r²SCAN+rVV10 gives AgNpBr6 [C2/m] a calculated least direct gap of 0.36 eV and a calculated band gap with spin-orbit coupling of 0.23 eV.
HSE06 gives BaRu2Xe5F22 [Fmmm] a calculated least direct gap of 3.38 eV.
HSE06 gives NbCrMnGa [F-43m] a calculated least direct gap of 0.57 eV.
r²SCAN+rVV10 predicts that K2LiNpSe4 [P2/m] has a calculated least direct gap of 0.73 eV and a calculated band gap with spin-orbit coupling of 0.61 eV.
HSE06 predicts that FrRb4F5 [C2/m] has a calculated least direct gap of 7.28 eV, a calculated band gap with spin-orbit coupling of 6.94 eV and a calculated least direct gap with spin-orbit coupling of 7.09 eV.
r²SCAN+rVV10 gives GaIBr [P1] a calculated least direct gap of 2.36 eV and a calculated band gap with spin-orbit coupling of 2.14 eV.
HSE06 predicts that Ag3PO4 (silver orthophosphate) [C2/c] has a calculated least direct gap of 2.40 eV and a calculated band gap with spin-orbit coupling of 1.77 eV.
HSE06 predicts that RbMnUTe3 [P21/m] has a calculated least direct gap of 0.94 eV.
HSE06 predicts that C11H15CuN3O5 [P-1] has a calculated least direct gap of 3.44 eV.
HSE06 gives VO2 (vanadium dioxide) [I4/m] a calculated least direct gap of 2.59 eV.
GW (G0W0@r²SCAN) predicts that ordered MgTe0.5S0.5 [I-42d] has a calculated least direct gap of 4.28 eV, a quasiparticle weight at valence top of 0.79, a quasiparticle weight at conduction bottom of 0.82, a calculated band gap with spin-orbit coupling of 4.17 eV and a calculated least direct gap with spin-orbit coupling of 4.17 eV.
HSE06 gives ordered Rb1.5K0.5AgAs [Pm] a calculated least direct gap of 1.81 eV and a calculated band gap with spin-orbit coupling of 1.80 eV.
HSE06 predicts that C5H8Cl3MnNO [P21/c] has a calculated least direct gap of 3.21 eV.
HSE06 predicts that Rb3Na2UF9 [P-3m1] has a calculated least direct gap of 3.65 eV.
HSE06 predicts that (N2H5)2(C2N8) [P-1] has a calculated least direct gap of 5.50 eV and a calculated band gap with spin-orbit coupling of 5.49 eV.
HSE06 predicts that C10H20N6NiO8S2 [P-1] has a calculated least direct gap of 3.76 eV and a calculated band gap with spin-orbit coupling of 3.72 eV.
HSE06 gives C6H10Cl2Cu2N2O2 [C2/c] a calculated least direct gap of 4.28 eV and a calculated band gap with spin-orbit coupling of 4.24 eV.
HSE06 predicts that C20H22Cl2N2O6PdS2 [P-1] has a calculated least direct gap of 2.56 eV and a calculated band gap with spin-orbit coupling of 2.51 eV.
HSE06 gives NaIn(SeO3)2 [Pnma] a calculated least direct gap of 4.97 eV and a calculated band gap with spin-orbit coupling of 4.97 eV.
HSE06 gives Ag2MnF6 [P42/mnm] a calculated least direct gap of 2.55 eV.
HSE06 predicts that LiAg2VO4 [I-4] has a calculated least direct gap of 3.19 eV and a calculated band gap with spin-orbit coupling of 2.90 eV.
r2SCAN gives KYMo2O8 [Pbcn] a calculated least direct gap of 3.95 eV.
HSE06 gives BaCuO2 (barium cuprate) [R-3m] a calculated least direct gap of 2.12 eV.
HSE06 predicts that CsAg3VS4 [P-43m] has a calculated least direct gap of 1.86 eV.